First-principles data

Task: estimate the MACE-MPA-0 (machine-learned potential) result for rhombohedral Ti2Si5C5Sn2 (R3m, #160).
Answer: lowest optical phonon at the zone centre (negative if imaginary) -39.89 cm⁻¹

Task: estimate the DFT-HSE06 result for tetragonal CaMnAl6 (P4/mmm, #123) (remark: doubtful).
Answer: lowest optical phonon at the zone centre (negative if imaginary) 115.8 cm⁻¹

Q: What does HSE06+D3(BJ) give for C28H20N2O4 (C2/c)?
A: The lowest optical phonon at the zone centre (negative if imaginary) is 29.29 cm⁻¹.

Task: estimate the PET-OMat-S (machine-learned potential) result for Mg4Pd2GaAl (P-6m2).
Answer: lowest optical phonon at the zone centre (negative if imaginary) 79.07 cm⁻¹

Q: What does DFT-r2SCAN give for Na2UO4 (Pbam) (+3% shear strain between [010] and [100])?
A: The lowest optical phonon at the zone centre (negative if imaginary) is 57.78 cm⁻¹, the mean electronic relative permittivity is 3.579 and the long-wavelength refractive index (mean over directions) is 1.892.

Task: estimate the MACE-MPA-0 (machine-learned potential) result for rhombohedral BiMoN2 (R-3m, #166) (remark: doubtful: it relaxed to a cell whose proportions differ from the given one's by over 8%).
Answer: lowest optical phonon at the zone centre (negative if imaginary) -255.1 cm⁻¹

Q: What does DFT-r2SCAN give for rhombohedral NaCdI3 (R-3, #148)?
A: The lowest optical phonon at the zone centre (negative if imaginary) is 38.80 cm⁻¹.

Task: estimate the DFT (LDA) result for β-uranium disilicide (P6/mmm, #191).
Answer: lowest optical phonon at the zone centre (negative if imaginary) 192.2 cm⁻¹

Q: What does EAM (force field) give for cubic Fe6PtNi (Fm-3m, #225)?
A: The lowest optical phonon at the zone centre (negative if imaginary) is 90.78 cm⁻¹.

Task: estimate the DFT-PBEsol result for tetragonal V2CoNi3 (P4/mmm, #123).
Answer: lowest optical phonon at the zone centre (negative if imaginary) 111.8 cm⁻¹

Q: What does DFT-PBEsol give for tetragonal Cu4Zn3 (I4/mmm, #139)?
A: The lowest optical phonon at the zone centre (negative if imaginary) is 89.65 cm⁻¹.

Task: estimate the EAM (force field) result for tetragonal AuCu2Ag (I-4m2, #119).
Answer: lowest optical phonon at the zone centre (negative if imaginary) 112.9 cm⁻¹

Task: estimate the EAM (force field) result for orthorhombic ZrPtAu7 (Imm2, #44).
Answer: lowest optical phonon at the zone centre (negative if imaginary) 53.34 cm⁻¹

Q: What does SevenNet-0 (machine-learned potential) give for Y2ScCu9 (R-3m)?
A: The lowest optical phonon at the zone centre (negative if imaginary) is 48.68 cm⁻¹.

Q: What does DFT-PBEsol give for Y2PtZn (P4/mmm)?
A: The lowest optical phonon at the zone centre (negative if imaginary) is 85.79 cm⁻¹.

Q: What does PET-OMat-S (machine-learned potential) give for tetragonal Ru4LiGaGe2 (P4/mmm, #123)?
A: The lowest optical phonon at the zone centre (negative if imaginary) is 68.20 cm⁻¹.

Q: What does DFT-HSE06 give for rhombohedral PdCu2In2 (R-3m, #166)?
A: The lowest optical phonon at the zone centre (negative if imaginary) is 73.04 cm⁻¹.

Task: estimate the DFT-PBEsol result for orthorhombic Hf2ZrCrN4 (Pmmm, #47).
Answer: lowest optical phonon at the zone centre (negative if imaginary) 117.2 cm⁻¹

Q: What does PET-OMat-S (machine-learned potential) give for rhombohedral Nb5CN4 (R-3m, #166)?
A: The lowest optical phonon at the zone centre (negative if imaginary) is 78.92 cm⁻¹.

Task: estimate the SevenNet-l3i5 (machine-learned potential) result for tetragonal HfV5Cr2 (I4/mmm, #139).
Answer: lowest optical phonon at the zone centre (negative if imaginary) 24.39 cm⁻¹

Q: What does EAM (force field) give for Pt3Co3Ni4 (P3m1)?
A: The lowest optical phonon at the zone centre (negative if imaginary) is 29.40 cm⁻¹.

Q: What does rVV10 give for monoclinic S2As2O9 (P2_1/c, #14) (pressure: 0.5 GPa)?
A: The lowest optical phonon at the zone centre (negative if imaginary) is 28.88 cm⁻¹.

Task: estimate the DFT-PBEsol result for hexagonal Sc2PSb (P6_3/mmc, #194).
Answer: lowest optical phonon at the zone centre (negative if imaginary) 78.47 cm⁻¹

Q: What does PET-OMAD-S (machine-learned potential) give for orthorhombic nickel trialuminide (Pmmm, #47) (-1.6% equibiaxial strain in (001))?
A: The lowest optical phonon at the zone centre (negative if imaginary) is 154.7 cm⁻¹.

Q: What does DFT-PBEsol give for orthorhombic V3Pb (Cmcm, #63)?
A: The lowest optical phonon at the zone centre (negative if imaginary) is 72.88 cm⁻¹.

Task: estimate the PET-OMat-S (machine-learned potential) result for hexagonal Ti3MoCo3Al (P-6m2, #187).
Answer: lowest optical phonon at the zone centre (negative if imaginary) -54.33 cm⁻¹

Q: What does SevenNet-0 (machine-learned potential) give for V3HgN2 (P63/mmc)?
A: The lowest optical phonon at the zone centre (negative if imaginary) is 20.61 cm⁻¹.

Q: What does DFT-PBEsol give for monoclinic Na2PtO3 (C2/m, #12)?
A: The lowest optical phonon at the zone centre (negative if imaginary) is 128.5 cm⁻¹, the mean electronic relative permittivity is 5.219 and the long-wavelength refractive index (mean over directions) is 2.284.

Task: estimate the PET-OMat-S (machine-learned potential) result for orthorhombic Mg2Cu5O7 (Imm2, #44) (remark: doubtful: it relaxed to a cell whose proportions differ from the given one's by over 8%).
Answer: lowest optical phonon at the zone centre (negative if imaginary) 24.12 cm⁻¹

Task: estimate the PET-OMat-S (machine-learned potential) result for trigonal Hf2Nb3MoC4 (P3m1, #156).
Answer: lowest optical phonon at the zone centre (negative if imaginary) -51.00 cm⁻¹

Q: What does rVV10 give for triclinic C10H2CuF12O4 (P-1, #2) (pressure: 2 GPa)?
A: The lowest optical phonon at the zone centre (negative if imaginary) is 41.02 cm⁻¹.

Q: What does MACE-MPA-0 (machine-learned potential) give for monoclinic Sc2AlN3 (Cm, #8)?
A: The lowest optical phonon at the zone centre (negative if imaginary) is 132.0 cm⁻¹.